Relaxed structures from a DFT study of the Si vacancy on Si-terminated ThSi2-type LaSi2(101)

They can include metastable forms and reference structures, such as a clean host or a free molecule. Learned potentials proposed many of the starting structures, and made any amorphous part.

A slab (La60Si143), relaxed in r2SCAN with the first 84 atoms held:
203
Lattice="13.1292 -14.378 0 13.1292 14.378 0 0 0 26" pbc="T T F"
La 8.753 -7.786 6.5
La 13.129 -7.786 6.5
La 17.506 -7.786 6.5
La 2.188 -0.597 6.5
La 6.565 -0.597 6.5
La 10.941 -0.597 6.5
La 15.317 -0.597 6.5
La 19.694 -0.597 6.5
La 24.07 -0.597 6.5
La 8.753 6.592 6.5
La 13.129 6.592 6.5
La 17.506 6.592 6.5
Si 13.129 -12.826 7.187
Si 6.565 -5.637 7.187
Si 10.941 -5.637 7.187
Si 15.317 -5.637 7.187
Si 19.694 -5.637 7.187
Si 4.376 1.552 7.187
Si 8.753 1.552 7.187
Si 13.129 1.552 7.187
Si 17.506 1.552 7.187
Si 21.882 1.552 7.187
Si 10.941 8.741 7.187
Si 15.317 8.741 7.187
Si 13.129 -10.602 7.898
Si 6.565 -3.413 7.898
Si 10.941 -3.413 7.898
Si 15.317 -3.413 7.898
Si 19.694 -3.413 7.898
Si 4.376 3.776 7.898
Si 8.753 3.776 7.898
Si 13.129 3.776 7.898
Si 17.506 3.776 7.898
Si 21.882 3.776 7.898
Si 10.941 10.965 7.898
Si 15.317 10.965 7.898
Si 10.941 -9.565 8.229
Si 15.317 -9.565 8.229
Si 4.376 -2.376 8.229
Si 8.753 -2.376 8.229
Si 13.129 -2.376 8.229
Si 17.506 -2.376 8.229
Si 21.882 -2.376 8.229
Si 6.565 4.814 8.229
Si 10.941 4.814 8.229
Si 15.317 4.814 8.229
Si 19.694 4.814 8.229
Si 13.129 12.002 8.229
Si 10.941 -7.34 8.94
Si 15.317 -7.34 8.94
Si 4.376 -0.151 8.94
Si 8.753 -0.151 8.94
Si 13.129 -0.151 8.94
Si 17.506 -0.151 8.94
Si 21.882 -0.151 8.94
Si 6.565 7.038 8.94
Si 10.941 7.038 8.94
Si 15.317 7.038 8.94
Si 19.694 7.038 8.94
Si 13.129 14.227 8.94
La 8.753 -5.191 9.627
La 13.129 -5.191 9.627
La 17.506 -5.191 9.627
La 2.188 1.998 9.627
La 6.565 1.998 9.627
La 10.941 1.998 9.627
La 15.317 1.998 9.627
La 19.694 1.998 9.627
La 24.07 1.998 9.627
La 8.753 9.187 9.627
La 13.129 9.187 9.627
La 17.506 9.187 9.627
La 8.753 -9.118 10.669
La 13.129 -9.118 10.669
La 17.506 -9.118 10.669
La 2.188 -1.929 10.669
La 6.565 -1.929 10.669
La 10.941 -1.929 10.669
La 15.317 -1.929 10.669
La 19.694 -1.929 10.669
La 24.07 -1.929 10.669
La 8.753 5.26 10.669
La 13.129 5.26 10.669
La 17.506 5.26 10.669
Si 13.137 -14.088 11.297
Si 6.562 -6.903 11.304
Si 10.939 -6.9 11.304
Si 15.317 -6.905 11.311
Si 19.695 -6.9 11.303
Si 4.369 0.29 11.297
Si 8.757 0.281 11.309
Si 13.129 0.28 11.308
Si 17.506 0.28 11.308
Si 21.878 0.281 11.309
Si 10.943 7.475 11.304
Si 15.317 7.474 11.305
Si 13.124 -11.87 12.056
Si 6.563 -4.682 12.063
Si 10.939 -4.68 12.068
Si 15.317 -4.682 12.069
Si 19.696 -4.68 12.068
Si 4.382 2.508 12.056
Si 8.757 2.498 12.068
Si 13.127 2.5 12.066
Si 17.507 2.5 12.066
Si 21.878 2.498 12.069
Si 10.942 9.696 12.064
Si 15.317 9.695 12.056
Si 10.928 -10.868 12.392
Si 15.318 -10.871 12.411
Si 4.377 -3.682 12.411
Si 8.751 -3.678 12.41
Si 13.129 -3.685 12.416
Si 17.505 -3.686 12.415
Si 21.884 -3.677 12.41
Si 6.577 3.51 12.391
Si 10.942 3.504 12.41
Si 15.317 3.501 12.411
Si 19.692 3.504 12.409
Si 13.129 10.696 12.412
Si 15.317 -8.654 13.048
Si 10.931 -8.65 13.042
Si 4.349 -1.454 13.031
Si 6.574 5.728 13.042
Si 10.94 5.727 13.045
Si 15.317 5.724 13.047
Si 19.694 5.727 13.045
Si 13.157 12.924 13.031
Si 8.744 -1.459 13.066
Si 13.128 -1.463 13.051
Si 17.506 -1.463 13.051
Si 21.891 -1.458 13.066
La 8.748 -6.492 13.621
La 13.128 -6.5 13.624
La 17.506 -6.5 13.623
La 2.188 0.742 13.633
La 6.54 0.69 13.599
La 10.939 0.693 13.626
La 15.317 0.691 13.628
La 19.696 0.692 13.625
La 24.095 0.69 13.599
La 8.758 7.886 13.621
La 13.127 7.88 13.621
La 17.507 7.879 13.62
La 13.013 -10.372 14.906
La 6.565 -3.184 14.946
La 10.929 -3.174 14.943
La 19.704 -3.175 14.943
La 4.492 4.006 14.905
La 8.749 3.99 14.945
La 13.128 3.993 14.947
La 17.508 3.991 14.947
La 21.883 3.989 14.946
La 10.939 11.194 14.947
La 15.318 11.185 14.939
La 15.318 -3.201 14.956
Si 4.364 -1.036 15.429
Si 13.14 13.341 15.428
Si 15.318 -8.323 15.5
Si 10.913 -8.242 15.484
Si 8.736 -1.057 15.512
Si 13.129 -1.074 15.492
Si 17.505 -1.073 15.492
Si 21.897 -1.057 15.512
Si 6.592 6.136 15.484
Si 10.942 6.119 15.483
Si 15.318 6.116 15.483
Si 19.692 6.12 15.483
Si 15.317 -6.054 15.937
Si 6.558 -6.009 15.956
Si 10.944 -5.994 15.956
Si 19.691 -5.993 15.956
Si 8.706 1.187 16.013
Si 13.118 1.175 15.968
Si 17.516 1.176 15.97
Si 21.931 1.187 16.015
Si 10.948 8.368 15.956
Si 15.317 8.363 15.954
Si 13.401 -13.201 16.111
Si 4.106 1.177 16.111
Si 6.479 1.985 16.443
Si 24.157 1.984 16.444
Si 13.118 -7.634 16.641
Si 17.517 -7.632 16.642
Si 8.748 -5.193 16.577
Si 13.143 -5.228 16.61
Si 17.491 -5.227 16.605
Si 6.468 -0.414 16.583
Si 10.938 -0.423 16.636
Si 15.316 -0.43 16.649
Si 19.695 -0.422 16.636
Si 24.164 -0.415 16.582
Si 2.187 -0.342 16.646
Si 10.927 1.985 16.572
Si 15.316 1.976 16.597
Si 19.707 1.987 16.564
Si 8.758 9.185 16.576
Si 13.133 9.175 16.588
Si 17.501 9.177 16.584
Si 8.733 -7.601 16.657
Si 8.773 6.777 16.656
Si 13.13 6.765 16.65
Si 17.507 6.766 16.651

A slab (La60Si143), relaxed in r2SCAN with the first 84 atoms held:
203
Lattice="13.1292 -14.378 0 13.1292 14.378 0 0 0 26" pbc="T T F"
La 8.753 -7.786 6.5
La 13.129 -7.786 6.5
La 17.506 -7.786 6.5
La 2.188 -0.597 6.5
La 6.565 -0.597 6.5
La 10.941 -0.597 6.5
La 15.317 -0.597 6.5
La 19.694 -0.597 6.5
La 24.07 -0.597 6.5
La 8.753 6.592 6.5
La 13.129 6.592 6.5
La 17.506 6.592 6.5
Si 13.129 -12.826 7.187
Si 6.565 -5.637 7.187
Si 10.941 -5.637 7.187
Si 15.317 -5.637 7.187
Si 19.694 -5.637 7.187
Si 4.376 1.552 7.187
Si 8.753 1.552 7.187
Si 13.129 1.552 7.187
Si 17.506 1.552 7.187
Si 21.882 1.552 7.187
Si 10.941 8.741 7.187
Si 15.317 8.741 7.187
Si 13.129 -10.602 7.898
Si 6.565 -3.413 7.898
Si 10.941 -3.413 7.898
Si 15.317 -3.413 7.898
Si 19.694 -3.413 7.898
Si 4.376 3.776 7.898
Si 8.753 3.776 7.898
Si 13.129 3.776 7.898
Si 17.506 3.776 7.898
Si 21.882 3.776 7.898
Si 10.941 10.965 7.898
Si 15.317 10.965 7.898
Si 10.941 -9.565 8.229
Si 15.317 -9.565 8.229
Si 4.376 -2.376 8.229
Si 8.753 -2.376 8.229
Si 13.129 -2.376 8.229
Si 17.506 -2.376 8.229
Si 21.882 -2.376 8.229
Si 6.565 4.814 8.229
Si 10.941 4.814 8.229
Si 15.317 4.814 8.229
Si 19.694 4.814 8.229
Si 13.129 12.002 8.229
Si 10.941 -7.34 8.94
Si 15.317 -7.34 8.94
Si 4.376 -0.151 8.94
Si 8.753 -0.151 8.94
Si 13.129 -0.151 8.94
Si 17.506 -0.151 8.94
Si 21.882 -0.151 8.94
Si 6.565 7.038 8.94
Si 10.941 7.038 8.94
Si 15.317 7.038 8.94
Si 19.694 7.038 8.94
Si 13.129 14.227 8.94
La 8.753 -5.191 9.627
La 13.129 -5.191 9.627
La 17.506 -5.191 9.627
La 2.188 1.998 9.627
La 6.565 1.998 9.627
La 10.941 1.998 9.627
La 15.317 1.998 9.627
La 19.694 1.998 9.627
La 24.07 1.998 9.627
La 8.753 9.187 9.627
La 13.129 9.187 9.627
La 17.506 9.187 9.627
La 8.753 -9.118 10.669
La 13.129 -9.118 10.669
La 17.506 -9.118 10.669
La 2.188 -1.929 10.669
La 6.565 -1.929 10.669
La 10.941 -1.929 10.669
La 15.317 -1.929 10.669
La 19.694 -1.929 10.669
La 24.07 -1.929 10.669
La 8.753 5.26 10.669
La 13.129 5.26 10.669
La 17.506 5.26 10.669
Si 13.129 -14.099 11.303
Si 6.569 -6.903 11.314
Si 10.948 -6.901 11.308
Si 15.317 -6.911 11.313
Si 19.687 -6.901 11.308
Si 4.377 0.279 11.303
Si 8.755 0.285 11.303
Si 13.127 0.291 11.299
Si 17.508 0.291 11.299
Si 21.88 0.285 11.303
Si 10.937 7.475 11.313
Si 15.317 7.469 11.309
Si 13.118 -11.877 12.044
Si 4.388 2.501 12.044
Si 6.568 -4.685 12.075
Si 10.948 -4.693 12.08
Si 15.317 -4.708 12.064
Si 19.686 -4.693 12.08
Si 8.759 2.507 12.066
Si 13.123 2.513 12.063
Si 17.511 2.513 12.063
Si 21.876 2.507 12.066
Si 10.937 9.693 12.075
Si 15.317 9.692 12.059
Si 10.925 -10.863 12.401
Si 15.317 -10.888 12.388
Si 4.376 -3.69 12.406
Si 8.757 -3.685 12.398
Si 13.135 -3.698 12.4
Si 17.499 -3.697 12.4
Si 21.878 -3.685 12.398
Si 6.581 3.515 12.401
Si 10.938 3.516 12.414
Si 15.317 3.507 12.406
Si 19.697 3.516 12.414
Si 13.129 10.688 12.406
Si 15.317 -8.67 12.996
Si 10.95 -8.636 13.045
Si 4.384 -1.467 13.043
Si 8.759 -1.467 13.049
Si 13.125 -1.465 13.034
Si 17.509 -1.465 13.034
Si 21.876 -1.467 13.049
Si 6.556 5.743 13.045
Si 13.122 12.911 13.043
Si 10.933 5.738 13.065
Si 15.317 5.727 13.053
Si 19.701 5.738 13.065
La 8.784 -6.49 13.631
La 2.188 0.678 13.617
La 6.573 0.685 13.616
La 10.943 0.699 13.616
La 15.317 0.7 13.61
La 19.691 0.699 13.616
La 24.062 0.686 13.616
La 8.722 7.888 13.631
La 13.128 7.885 13.629
La 17.506 7.886 13.63
La 13.145 -6.504 13.695
La 17.49 -6.503 13.695
La 13.082 -10.445 14.844
La 4.423 3.933 14.844
La 15.317 -3.142 14.897
La 13.11 4.022 14.942
La 17.524 4.023 14.942
La 15.317 11.202 14.921
La 6.601 -3.201 14.959
La 10.93 -3.191 14.951
La 19.704 -3.191 14.951
La 8.753 4.006 14.953
La 21.882 4.007 14.953
La 10.905 11.176 14.96
Si 15.318 -8.391 15.334
Si 10.941 -8.215 15.473
Si 4.393 -1.085 15.477
Si 8.766 -1.063 15.487
Si 13.123 -1.059 15.475
Si 17.511 -1.059 15.475
Si 21.869 -1.063 15.488
Si 10.894 6.148 15.505
Si 15.317 6.109 15.493
Si 19.741 6.148 15.506
Si 6.565 6.163 15.472
Si 13.112 13.293 15.477
Si 15.318 -6.155 15.869
Si 13.136 1.195 15.927
Si 17.499 1.195 15.927
Si 15.317 8.361 15.917
Si 13.138 -13.22 15.962
Si 6.558 -5.986 16.03
Si 4.368 1.158 15.962
Si 8.759 1.186 15.951
Si 21.875 1.186 15.951
Si 10.947 8.392 16.032
Si 11.152 -5.996 16.169
Si 19.482 -5.997 16.17
Si 8.828 -5.18 16.476
Si 13.391 -4.95 16.508
Si 17.244 -4.949 16.508
Si 8.676 9.198 16.477
Si 8.851 -7.579 16.647
Si 2.188 -0.444 16.634
Si 6.58 -0.425 16.646
Si 15.317 -0.42 16.634
Si 24.054 -0.425 16.647
Si 2.188 1.965 16.599
Si 6.56 1.983 16.563
Si 10.951 1.998 16.576
Si 15.317 1.982 16.61
Si 19.683 1.998 16.577
Si 24.074 1.982 16.564
Si 8.654 6.799 16.647
Si 13.094 6.761 16.641
Si 17.541 6.76 16.641
Si 13.167 9.163 16.619
Si 17.467 9.162 16.623
Si 10.955 -0.41 16.651
Si 19.679 -0.409 16.651
Si 15.317 -5.041 18.012
